Simulation summary

HSE06-D3(BJ)//r²SCAN+rVV10 predicts that the reaction O-H* + HfCl4 → O-HfCl3* + HCl at a full inhibitor layer of tris(dimethylamino)(methyl)silane (bound by SiMe(NMe2)3 + H* → SiC5H15N2* + C2H7N; 1.4 per nm²), less one molecule per cell, on amorphous SiO₂ with 4.1 OH/nm² (1.45 nm² cell) (remark: not checked against measurements; one patch of a glass that a learned potential made; the slab has a lower form) has an apparent barrier (transition state vs. separated reactants) of -0.90 eV, an Ea from the adsorbed state of 0.64 eV, a shift of the transition-state energy by the inhibitor, inhibited less uninhibited surface, each at its best site of -0.16 eV, a reaction energy from the separated reactants to the adsorbed products of -1.24 eV and a ΔE_rxn (separated reactants → separated products) of -0.79 eV.